First-principles data

With r²SCAN, we obtain for Ta5Ru (C2/m, #12) a volume of 17.1 Å³ per atom.
Calculations on Ti3TcZn2 (P4/mmm, #123) with r²SCAN yield a density of 6.73 g/cm³, an energy above competing phases of 5 meV/atom and a states at Fermi level of 0.51 per eV per atom.
With r²SCAN, we obtain for a neutral Hg vacancy in ordered HgSe0.25S0.75 (Pmn2_1, #31) a change of the net moment by a vacancy of 0.00 μB.
Calculations on Hf2(CN2)N2 (P-3m1) with r2SCANh yield a magnetic moment of 0.00 μB per atom.